Calculated properties

Ga$_{3}$RuSc$_{4}$ (P4/mmm); r2SCAN; Sc–Ru nearest-neighbor distance 2.77 angstrom; Sc–Ga nearest-neighbor distance 2.87 angstrom
H$_{6}$I$_{2}$N$_{2}$Sr (C2/m); r2SCAN+rVV10; hole mass m$_{h}$ at 19 degrees from [101] 0.93 m₀; hole eff. mass (b direction) 4.6 m₀; hole mass m$_{h}$ at 24 degrees from [10$\bar{1}$] 14 m₀
Mg$_{3}$Pd$_{2}$Sn (P4/mmm); r2SCAN; ω$_{p}$ 6.95 eV; root-mean-square Fermi velocity 9.99 ×10⁵ m/s; ρλ 11.5 ×10⁻¹⁶ Ω m²; minimum plasma frequency 6.45 eV; ω$_{p}$,max 7.19 eV; resistivity scaling figure of merit ρλ for the best axis 10.6 ×10⁻¹⁶ Ω m²
F$_{7}$KPdZr (Pnna); r2SCAN shifted to the HSE06 gap; lowest photon energy with direct absorption coefficient α$_{dir}$ ≥ 1 μm⁻¹ 4.08 eV; theoretical offset of the absorption onset above the band gap 0.02 eV; lowest photon energy with direct absorption coefficient α$_{dir}$ ≥ 10 μm⁻¹ 4.30 eV; direct optical absorption coefficient α at λ = 589 nm 0.00 per μm; maximum theoretical PV efficiency for a 0.5-micrometer-thick absorber (direct absorption only) 0.0 %
Li3Ca2TaSe6 (C2/m); HSE06; theoretical energy gap 1.6 eV
Ba$_{2}$CuO$_{8}$PtY$_{2}$ (Pnma); r2SCAN+U; mean Ba Bader volume 22.6 Å³; mean Y Bader volume 12.0 Å³; mean Cu Bader volume 9.6 Å³; mean Pt Bader volume 12.1 Å³; mean O Bader volume 12.9 Å³
FrRbS$_{3}$V (C2/m); HSE06; theoretical energy gap 2.0 eV
ZrSbSe (Immm); r2SCAN; cell volume per atom 24 Å³/atom
Co$_{2}$RhZr$_{6}$ (Immm); r2SCAN; number of 4d electrons per zirconium atom in filled states 3.1; zirconium 4d band centre (filled states only, Fermi level at zero) -1.98 eV; number of 3d electrons per cobalt atom in filled states 7.9; cobalt 3d band centre (filled states only, Fermi level at zero) -2.13 eV; number of 4d electrons per rhodium atom in filled states 8.3; rhodium 4d band centre (filled states only, Fermi level at zero) -2.94 eV
β-silver gallium oxide; r2SCAN; valence-band separation E$_{v1}$ − E$_{v2}$ 0.00 eV
Co$_{2}$CuLa (R3m); r2SCAN; cell volume per atom 18 Å³/atom
BrReTh (P$\bar{3}$m1); r2SCAN+rVV10; mean Bader charge on thorium atoms 1.85 e; mean Bader charge on rhenium atoms -1.14 e; mean Bader charge on bromine atoms -0.71 e
Sn$_{3}$Yb$_{5}$ (P6$_{3}$/mcm); r2SCAN; net magnetization 0.1 μ_B/atom
B$_{2}$Ca$_{2}$Rh$_{5}$Sc (P4/mbm); r2SCAN; Ca-3d N(E$_{F}$) per eV per Ca atom 0.17; Sc-3d N(E$_{F}$) per eV per Sc atom 0.47; Rh-4d N(E$_{F}$) per eV per Rh atom 0.29; B-2p N(E$_{F}$) per eV per B atom 0.25
MgNZr$_{6}$ (P$\bar{1}$); r2SCAN; unscreened intraband plasma energy 2.24 eV; lowest bare plasma energy over all polarisations 1.79 eV; first (lowest) plasmon energy 14.90 eV; plasmonic figure of merit −ε′/ε″ at 633 nm 0.11; solar absorptance at zero transmittance 42 %; fraction of daylight transmitted by a 10-nm-thick film 24 %
Ag$_{3}$Al$_{2}$Zn$_{3}$ (C2/m); r2SCAN (remark: metallic, and in good metals electrons carry most of the heat); ratio of bulk to shear moduli (K/G) 3.79; speed of sound (longitudinal) 4.07 km s⁻¹; transverse sound velocity 1.80 km s⁻¹; mean sound speed 2.03 km s⁻¹; characteristic Debye temperature Θ 240 K; minimum lattice thermal conductivity 0.67 W m-1 K-1